Simulation summary

Crystal  Space group  Case  Method  Remark  Result
α-quartz silicon dioxide  P3_221, trigonal  nearest-neighbor As_Si–N_O pair  r2SCAN  -  Eb for As_Si¹⁺ + N_O⁰ → (As_Si–N_O)¹⁺ (positive if bound) 0.64 eV; Eb for As_Si¹⁺ + N_O¹⁻ → (As_Si–N_O)⁰ (positive if bound) 2.76 eV
4H-silicon carbide  P6_3mc, hexagonal  nearest-neighbor C_i–C_i pair  HSE06  -  Eb for EF at the VBM (positive if bound) 1.33 eV; Eb for EF at midgap (positive if bound) 5.38 eV; Eb for EF at the CBM (positive if bound) 3.46 eV; Eb for neutral defects (positive if bound) 5.38 eV
monoclinic hafnia  -  nearest-neighbor In_Hf–La_Hf pair  PBE0  the host may rearrange around In_Hf–La_Hf(+2); the host may rearrange around In_Hf(+1); the host may rearrange around La_Hf(+1)  Eb for In_Hf¹⁺ + La_Hf¹⁺ → (In_Hf–La_Hf)²⁺ (positive if bound) 1.00 eV
beta-silicon nitride  -  nearest-neighbor P_Si–v_Si pair  HSE06  P_Si–v_Si(-5) may not be converged; P_Si–v_Si can rearrange into a lower defect; v_Si(-4) may not be converged; v_Si can rearrange into a lower defect  Eb for P_Si¹⁻ + v_Si⁴⁻ → (P_Si–v_Si)⁵⁻ (positive if bound) -0.46 eV
monoclinic zirconium dioxide  P2_1/c, monoclinic  nearest-neighbor F_O–v_O pair  PBE0  -  Eb for F_O¹⁺ + v_O²⁺ → (F_O–v_O)³⁺ (positive if bound) -0.30 eV; Eb for F_O¹⁺ + v_O¹⁺ → (F_O–v_O)²⁺ (positive if bound) -0.20 eV; Eb for F_O¹⁺ + v_O⁰ → (F_O–v_O)¹⁺ (positive if bound) 0.02 eV; Eb for F_O¹⁺ + v_O¹⁻ → (F_O–v_O)⁰ (positive if bound) 0.30 eV; Eb for F_O⁰ + v_O¹⁻ → (F_O–v_O)¹⁻ (positive if bound) 0.33 eV
sinoite (disilicon dinitride oxide)  -  nearest-neighbor O_N–v_N pair  PBE0  v_N can rearrange into a lower defect  Eb for O_N¹⁺ + v_N¹⁺ → (O_N–v_N)²⁺ (positive if bound) -0.46 eV; Eb for O_N¹⁺ + v_N¹⁻ → (O_N–v_N)⁰ (positive if bound) 2.22 eV; Eb for O_N⁰ + v_N¹⁻ → (O_N–v_N)¹⁻ (positive if bound) 1.62 eV; Eb for O_N¹⁻ + v_N¹⁻ → (O_N–v_N)²⁻ (positive if bound) 0.55 eV
diamond cubic Si  Fd-3m  Zn on Si's site next to interstitial Na  HSE06  -  Eb for Zn_Si¹⁻ + Na_i¹⁺ → (Zn_Si–Na_i)⁰ (positive if bound) 0.83 eV; Eb for Zn_Si²⁻ + Na_i¹⁺ → (Zn_Si–Na_i)¹⁻ (positive if bound) 1.17 eV
alpha-stannous oxide  P4/nmm, tetragonal  nearest-neighbor Na_Sn–Na_Sn pair  HSE06  -  Eb for EF at the VBM (positive if bound) -0.15 eV; Eb for EF at midgap (positive if bound) -0.15 eV; Eb for EF at the CBM (positive if bound) -0.15 eV; Eb for neutral defects (positive if bound) -0.15 eV
cubic scandia  -  nearest-neighbor Mg_Sc–N_O pair  HSE06  Mg_Sc–N_O(+4) can rearrange into a lower defect; the host may rearrange around Mg_Sc–N_O(+4); the host may rearrange around Mg_Sc(+1)  Eb for Fermi level at the host's own trapped hole's level (positive if bound) 1.22 eV
ordered Hf0.5Zr0.5O2  Pc, monoclinic  nearest-neighbor H_i–H_i pair, alloy with ordered site occupancy  HSE06  -  Eb for Fermi level at the host's own trapped hole's level (positive if bound) -0.14 eV; Eb for EF at midgap (positive if bound) -0.14 eV; Eb for EF at the CBM (positive if bound) 0.35 eV; Eb for neutral defects (positive if bound) 2.77 eV
beta-gallium(III) oxide  -  nearest-neighbor Cl_O–Ti_Ga pair  PBE0  -  Eb for Cl_O¹⁺ + Ti_Ga¹⁺ → (Cl_O–Ti_Ga)²⁺ (positive if bound) -0.67 eV; Eb for Cl_O¹⁺ + Ti_Ga⁰ → (Cl_O–Ti_Ga)¹⁺ (positive if bound) -0.04 eV
indium(III) phosphide  -  nearest-neighbor Mg_In–N_P pair  HSE06  -  Eb for Mg_In¹⁻ + N_P⁰ → (Mg_In–N_P)¹⁻ (positive if bound) 0.39 eV
zinc(II) oxide  -  nearest-neighbor Na_Zn–Si_Zn pair  PBE0  a level of Na_Zn may be missing  Eb for Na_Zn¹⁻ + Si_Zn²⁺ → (Na_Zn–Si_Zn)¹⁺ (positive if bound) 1.14 eV
wurtzite AlN  P63mc  Si on Al's site next to Ti on Al's site  HSE06  -  Eb for EF at the VBM (positive if bound) -0.55 eV; Eb for EF at midgap (positive if bound) -0.55 eV; Eb for EF at the CBM (positive if bound) 0.67 eV; Eb for neutral defects (positive if bound) 1.36 eV
calcium fluoride  Fm-3m, cubic  nearest-neighbor v_F–H_i pair  HSE06  the atom fills the vacancy  Eb for v_F¹⁺ + H_i¹⁻ → (v_F–H_i)⁰ (positive if bound) 2.30 eV
gallium(III) nitride  -  nearest-neighbor Ge_Ga–Li_Ga pair  HSE06  -  Eb for Ge_Ga¹⁺ + Li_Ga⁰ → (Ge_Ga–Li_Ga)¹⁺ (positive if bound) 0.30 eV; Eb for Ge_Ga¹⁺ + Li_Ga¹⁻ → (Ge_Ga–Li_Ga)⁰ (positive if bound) 0.66 eV; Eb for Ge_Ga¹⁺ + Li_Ga²⁻ → (Ge_Ga–Li_Ga)¹⁻ (positive if bound) 1.03 eV
gallium(III) arsenide  -  nearest-neighbor Cu_Ga–Si_Ga pair  HSE06  -  Eb for EF at the VBM (positive if bound) 0.21 eV; Eb for EF at midgap (positive if bound) 0.61 eV; Eb for EF at the CBM (positive if bound) 0.61 eV; Eb for neutral defects (positive if bound) 1.56 eV
hexagonal lanthana  -  nearest-neighbor Zr_La–v_La pair  PBE0  -  Eb for Zr_La¹⁺ + v_La³⁻ → (Zr_La–v_La)²⁻ (positive if bound) 0.69 eV
IGZO  P2/m, monoclinic  nearest-neighbor Li_Zn–v_Ga pair, alloy with ordered site occupancy  PBE0  Li_Zn–v_Ga(-4) can rearrange into a lower defect; Li_Zn–v_Ga(-4) may not be converged; Li_Zn–v_Ga can rearrange into a lower defect; v_Ga can rearrange into a lower defect  Eb for Li_Zn¹⁻ + v_Ga³⁻ → (Li_Zn–v_Ga)⁴⁻ (positive if bound) -1.16 eV
α-aluminum oxide  -  nearest-neighbor v_Al–H_i pair  r2SCAN  v_Al can rearrange into a lower defect  Eb for v_Al¹⁻ + H_i¹⁺ → (v_Al–H_i)⁰ (positive if bound) 2.36 eV; Eb for v_Al²⁻ + H_i¹⁺ → (v_Al–H_i)¹⁻ (positive if bound) 2.64 eV; Eb for v_Al³⁻ + H_i¹⁺ → (v_Al–H_i)²⁻ (positive if bound) 2.78 eV
rutile germania  P4_2/mnm, tetragonal  nearest-neighbor Sb_Ge–v_Ge pair  HSE06  v_Ge(-4) may not be converged; v_Ge can rearrange into a lower defect  Eb for Sb_Ge¹⁺ + v_Ge⁴⁻ → (Sb_Ge–v_Ge)³⁻ (positive if bound) 1.85 eV
cubic indium(III) oxide  -  nearest-neighbor Zn_In–v_In pair  r2SCAN  the host may rearrange around Zn_In–v_In(+2); the host may rearrange around Zn_In(+1); the host may rearrange around v_In(+1)  Eb for Zn_In¹⁺ + v_In¹⁺ → (Zn_In–v_In)²⁺ (positive if bound) 0.70 eV
boron nitride  F-43m, cubic  nearest-neighbor C_B–Mg_B pair  HSE06  -  Eb for EF at the VBM (positive if bound) 0.22 eV; Eb for EF at midgap (positive if bound) 0.80 eV; Eb for EF at the CBM (positive if bound) 0.06 eV; Eb for neutral defects (positive if bound) 5.45 eV
zincblende Si0.5Ge0.5  -  nearest-neighbor C_Si–v_Si pair, alloy with ordered site occupancy  HSE06  C_Si–v_Si(0) can rearrange into a lower defect; C_Si–v_Si can rearrange into a lower defect; C_Si(0) can rearrange into a lower defect  Eb for neutral defects (positive if bound) 0.19 eV